formula	symmetry	functional	remark	result
FeB-type TiSi	-	PBEsol + Boltzmann transport	the same calculation in r2SCAN missed its lab check	phonon-limited electrical resistivity along a at 673 K 51.3 μΩ-cm; ρ_b(673 K), phonon-limited 52.2 μΩ-cm; phonon-limited electrical resistivity along c at 673 K 49.4 μΩ-cm; directionally averaged electron-phonon resistivity at 673 K 50.9 μΩ-cm
YCo2B2	I4/mmm	PBEsol + Boltzmann transport	the same calculation in r2SCAN missed its lab check	phonon-limited electrical resistivity along a at 673 K 37.8 μΩ-cm; phonon-limited electrical resistivity along c at 673 K 22.1 μΩ-cm; directionally averaged electron-phonon resistivity at 673 K 30.6 μΩ-cm
φ-AgIn2	No. 140	r2SCAN + Boltzmann transport	this method missed its lab check	phonon-limited electrical resistivity along a at 673 K 28.6 μΩ-cm; phonon-limited electrical resistivity along c at 673 K 31.3 μΩ-cm; directionally averaged electron-phonon resistivity at 673 K 29.4 μΩ-cm
CaCu5-type SrCu5	No. 191	PBEsol + Boltzmann transport	the same calculation in r2SCAN missed its lab check	phonon-limited electrical resistivity along a at 673 K 29.7 μΩ-cm; phonon-limited electrical resistivity along c at 673 K 15.5 μΩ-cm; directionally averaged electron-phonon resistivity at 673 K 22.7 μΩ-cm
HfNi2Si2	No. 139	r2SCAN with spin–orbit coupling + Boltzmann transport	the same calculation in r2SCAN missed its lab check	phonon-limited electrical resistivity along a at 673 K 37.7 μΩ-cm; phonon-limited electrical resistivity along c at 673 K 20.5 μΩ-cm; directionally averaged electron-phonon resistivity at 673 K 29.4 μΩ-cm
Al2NiSc	No. 63	r2SCAN + Boltzmann transport	this method missed its lab check	phonon-limited electrical resistivity along a at 673 K 27.3 μΩ-cm; ρ_b(673 K), phonon-limited 49.5 μΩ-cm; phonon-limited electrical resistivity along c at 673 K 58.0 μΩ-cm; directionally averaged electron-phonon resistivity at 673 K 40.5 μΩ-cm
ZrNi2Al5	No. 139	PBEsol + Boltzmann transport	the same calculation in r2SCAN missed its lab check	phonon-limited electrical resistivity along a at 673 K 26.9 μΩ-cm; phonon-limited electrical resistivity along c at 673 K 60.7 μΩ-cm; directionally averaged electron-phonon resistivity at 673 K 33.0 μΩ-cm
CaRh2Ge2	I4/mmm	r2SCAN + Boltzmann transport	this method missed its lab check	phonon-limited electrical resistivity along a at 673 K 39.8 μΩ-cm; phonon-limited electrical resistivity along c at 673 K 21.2 μΩ-cm; directionally averaged electron-phonon resistivity at 673 K 30.8 μΩ-cm
L10 TiGa	-	PBEsol + Boltzmann transport	the same calculation in r2SCAN missed its lab check	phonon-limited electrical resistivity along a at 673 K 29.9 μΩ-cm; phonon-limited electrical resistivity along c at 673 K 65.9 μΩ-cm; directionally averaged electron-phonon resistivity at 673 K 36.6 μΩ-cm
SrNi2Ge	No. 194	r2SCAN with spin–orbit coupling + Boltzmann transport	the same calculation in r2SCAN missed its lab check	phonon-limited electrical resistivity along a at 673 K 19.7 μΩ-cm; phonon-limited electrical resistivity along c at 673 K 292 μΩ-cm; directionally averaged electron-phonon resistivity at 673 K 28.6 μΩ-cm
Ca2Pd3Ge	No. 166	RPBE + Boltzmann transport	the same calculation in r2SCAN missed its lab check	phonon-limited electrical resistivity along a at 673 K 46.0 μΩ-cm; phonon-limited electrical resistivity along c at 673 K 23.0 μΩ-cm; directionally averaged electron-phonon resistivity at 673 K 34.5 μΩ-cm
211 MAX phase V2AlC	-	PBEsol + Boltzmann transport	the same calculation in r2SCAN missed its lab check	phonon-limited electrical resistivity along a at 673 K 32.5 μΩ-cm; phonon-limited electrical resistivity along c at 673 K 124 μΩ-cm; directionally averaged electron-phonon resistivity at 673 K 43.1 μΩ-cm
Al6Re	No. 63	r2SCAN with spin–orbit coupling + Boltzmann transport	the same calculation in r2SCAN missed its lab check	phonon-limited electrical resistivity along a at 673 K 188 μΩ-cm; ρ_b(673 K), phonon-limited 101 μΩ-cm; phonon-limited electrical resistivity along c at 673 K 112 μΩ-cm; directionally averaged electron-phonon resistivity at 673 K 124 μΩ-cm
tetragonal SnP	-	PBEsol + Boltzmann transport	the same calculation in r2SCAN missed its lab check	phonon-limited electrical resistivity along a at 673 K 13.4 μΩ-cm; phonon-limited electrical resistivity along c at 673 K 67.6 μΩ-cm; directionally averaged electron-phonon resistivity at 673 K 18.3 μΩ-cm
LuNi2Ge2	No. 139	r2SCAN + Boltzmann transport	this method missed its lab check	phonon-limited electrical resistivity along a at 673 K 67.5 μΩ-cm; phonon-limited electrical resistivity along c at 673 K 34.5 μΩ-cm; directionally averaged electron-phonon resistivity at 673 K 51.2 μΩ-cm
alpha-ThSi2-type LaSi2	I41/amd	r2SCAN with spin–orbit coupling + Boltzmann transport	the same calculation in r2SCAN missed its lab check	phonon-limited electrical resistivity along a at 673 K 52.8 μΩ-cm; phonon-limited electrical resistivity along c at 673 K 56.4 μΩ-cm; directionally averaged electron-phonon resistivity at 673 K 54.0 μΩ-cm